DFT results

## ruthenium aluminide (space group Pm$\bar{3}$m, #221), In in solid solution, chemical-potential range limited by precipitation of the pure elements or by vacancies forming spontaneously, without other compounds as competing phases
PBEsol on r2SCAN geometries results
remark: the same calculation in r2SCAN missed its lab check; this route is in doubt
activation energy for Ru-vacancy-mediated diffusion at equilibrium under Ru-rich conditions, referenced to the most stable site: 4.43 eV
equilibrium E$_a$ for Al-vacancy-assisted diffusion from the ground-state site, Ru-rich: 5.58 eV
equilibrium E$_a$ for Ru-vacancy-assisted diffusion from the ground-state site, Al-rich: 2.82 eV
activation energy for Al-vacancy-mediated diffusion at equilibrium under Al-rich conditions, referenced to the most stable site: 8.98 eV